DFT results

[DFT-LDA] RbLaS2 [R-3m], neutral La vacancy, 28-atom cell, from the pure elements (remark: doubtful: it includes the strain energy of another functional's geometry): ΔE_f = 10.4 eV
[DFT (PBEsol)] orthorhombic Al2In3N2P3 [Imm2], (010) slab, 5.8 Å thick film: ionization energy = 4.8 eV
[DFT (PBEsol)] Co2NiCu [P3m1]: density of states N(E) averaged over approximately E_F ± 0.2 eV = 0.777 states/eV per atom, Fermi velocity averaged over the Fermi surface = 3.558 10⁵ m/s, DOS spin polarization near E_F = -55.15 %, Hill-averaged shear modulus G_H = 95.92 GPa, isotropic Young's modulus in the Voigt–Reuss–Hill (VRH) scheme = 250.7 GPa, C11 = 369.0 GPa
[r2SCAN meta-GGA] monoclinic Ga5InP4As2 [Cm], neutral v_Ga (site 3 of 5), 36 atoms per supercell, pure elements as reference: ΔE_f = 4.1 eV
[r2SCAN meta-GGA] triclinic GaV3O8 [P1], Se_O (site 6 of 8), 1-in-24 replacement (remark: doubtful: the cells may differ in a second way, such as a distortion that only some of them made, so their differences needn't come from the stated change): maximum spin magnetic moment on a single atom = 1.048 μB
[HISS] tetragonal Cd5OS4 [I-4m2], (100) slab, 6.1 Å thick film (remark: doubtful: the cells may differ in a second way, such as a distortion that only some of them made, so their differences needn't come from the stated change): calculated energy band gap = 2.4 eV
[HSE06 hybrid DFT] MnCo8 [I4/mmm], (001) surface, 6.9 Å film (remark: doubtful: it includes the strain energy of another functional's geometry): surface energy σ = 1.7 J/m^2
[r2SCAN meta-GGA] tetragonal Al2Ga3N2P3 [I-4m2], neutral Ga_i, 50 atoms per supercell, pure elements as reference: ΔE_f = 2.6 eV